Calculated properties

| formula | case | method | remark | result |
|---|---|---|---|---|
| amorphous HfO2 film surface with an areal OH density of 6.7/nm² | reaction C7H18NO3Si* + H* → C7H19NO3Si at a full inhibitor layer of (3-aminopropyl)triethoxysilane (bound by APTES + H* → SiC7H18NO2* + C2H6O; 1.7 per nm²), 1.19 nm² supercell | r2SCAN+rVV10 | this method missed its lab check on layers' densities and losses; one patch of a glass that a learned potential made; the reference surface relaxed to a lower form | Ea 1.31 eV; heat of reaction at the DFT energy level (ΔE), to adsorbed products 1.18 eV; E_rxn, separated final state 4.07 eV; gaseous product desorption energy 2.90 eV |
| clean Ru(0001) surface | reaction Ru(acac)2(CO)2 → Ru(acac)2(CO)* + CO* (Ru(acac)2(CO)2 = bis(acetylacetonato)dicarbonylruthenium) at a full inhibitor layer of acetylacetone (enol) (bound by Hacac → C5H7O2* + ½ H2; 2.5 per nm²), 1.57 nm² slab cell, gas phase at 10 Pa | transition-state theory on rev-vdW-DF2//r2SCAN+rVV10 | not checked against measurements; a higher saddle may lie on the way; from a constrained structure, not a true saddle; with estimated vibrations | Arrhenius activation energy of the reaction from the adsorbed state at 250 °C 1.40 eV; base-10 logarithm of the unimolecular rate constant from the adsorbed state in s⁻¹ at 250 °C -0.4; log10 of forward reaction events per site per second at 250 °C, disregarding the reverse reaction -9.4 |
| bare Cu(111) | reaction C4H3S* + H2O → thiophene + OH* at a full inhibitor layer of thiophene (bound by thiophene → C4H3S* + ½ H2; 4.7 per nm²), 1.48 nm² cell, gas at 10 Pa | transition-state theory on rev-vdW-DF2//r2SCAN+rVV10 | r2SCAN+rVV10 missed its lab check on layers' densities and losses; the reference surface relaxed to a lower form; the surface rearranged as it relaxed | Ea for desorption of the gaseous product (Arrhenius, 250 °C) 0.43 eV; log10 of the desorption rate constant of the gaseous product in s⁻¹ at 250 °C 11.6 |
| wurtzite CoO(0001) with 5.7 bridging OH per nm² (a model of native cobalt oxide) | dicarbonyl(cyclopentadienyl)(ethyl)ruthenium adsorbed, 1.40 nm² supercell | transition-state theory on HSE06-D3(BJ)//r2SCAN+rVV10 | not checked against measurements | Arrhenius desorption activation energy of the intact molecule at 250 °C 0.73 eV; log10 of the molecular desorption rate constant in s⁻¹ at 150 °C 9.0; log10 of the molecular desorption rate constant in s⁻¹ at 250 °C 10.7; log10 of the molecular desorption rate constant in s⁻¹ at 350 °C 11.8; log10 of the molecular desorption rate constant in s⁻¹ at 450 °C 12.6 |